Simulation summary

According to r2SCAN+rVV10, the (102) facet of Ba5Hf4S13 (I4/mmm) (BaS-terminated, with HfS2 beneath) has a direction-averaged surface stress (tensile positive) of 0.7 N/m.
According to DFT-r2SCAN, the (0001) facet of Ru2B3 (P6_3/mmc) (terminated by a half layer of B, with Ru, B and B beneath) has a direction-averaged surface stress (tensile positive) of 1.8 N/m.